- the Σ31 (7-32)[11-2] symmetric tilt grain boundary in bcc Mo: r²SCAN minimum Mo-Mo distance 2.42 Å
- SiH2Cl_ad → SiHCl_ad + H_ad on PtSi (011) (Si-terminated, axes b < a < c): r2SCAN+rVV10//rev-vdW-DF2 (remark: not checked against measurements) ΔE_rxn (species adsorbed separately) -0.35 eV
- gas-phase ion-pair formation e⁻ + GaPhCl2 → GaPhCl⁺ + Cl⁻ + e⁻: PBE0-D3(BJ)//ωB97X-D3(BJ) (remark: not checked against measurements) 0 K thermochemical threshold energy 7.62 eV
- Si40C44H60 model of a-SiC:H at 42 at% H, reaction Si-H + HF → Si-F + H2 of one molecule with one Si-H bond, one representative bond, length 1.51 Å, reacting Si center with 1 H and 3 C neighbors, departing H with 1 Si: transition-state theory on r2SCAN+rVV10 (remark: not checked against measurements; the glass is a bond-switching model; may be several orders of magnitude too high; no tunnelling or back reaction) log₁₀ k (k in s⁻¹, from the reactant complex, 25 °C) -13.8, base-10 logarithm of the per-bond reaction rate in s⁻¹ under equilibrium with the gas phase (p = 1 bar, T = 25 °C) -14.6